Simulation summary

Rb2LiAlH6 [Fm-3m, #225], (110)-oriented surface, 8.4 Å film by TM (remark: doubtful: it includes the strain energy of another functional's geometry) -> γ_surf 0.5 J m-2
laurionite-type BaHOCl, (010)-oriented surface, 4.8 Å film by vdW-DF-cx -> theoretical band-gap energy 5.2 eV
SrCaMg4Ag8 [P4/mmm] by PET-OMat-S (machine-learned potential) -> bulk modulus B 54 GPa
Y3LuN2Bi2 [Imma, #74] by MACE-MPA-0 (machine-learned potential) -> V/N 23 Å3/atom
LiUO3 [R3c, #161] by TASK -> maximum site-projected spin moment 1.155 Bohr magnetons
YH2Cl [P6/mmm, #191] by DFT-PBEsol -> enthalpy of formation -1.1 eV/atom
W2S3Se [Cm, #8], 2D sheet, 1 layer by optB88-vdW -> me* 0.38 m_e
Y2Ir4NiGa3 [C222], Zn substituting for Ga (4-fold site), 1 in 9 by DFT (r2SCAN) -> density of states N(E) averaged over approximately EF ± 0.4 eV 0.618 states/eV per atom
HfZrV4 [F-43m, #216], v_Hf⁰ center, 24-atom cell by DFT (LDA) -> density of states N(E) averaged over approximately EF ± 0.4 eV 1.466 states/eV per atom
TiNbWAl [F-43m, #216] by DFT-PBEsol -> V/N 16 Å3/atom
NbNiAl2 [P4/mmm, #123], (110)-oriented surface, 6.0 Å film by BLYP -> vacuum work function 4.0 eV
Ta5Te2 [I4/mmm, #139], 2D sheet, 1 layer by HSE06+D3(BJ) (remark: doubtful: it includes the strain energy of another functional's geometry) -> enthalpy of formation -0.1 eV/atom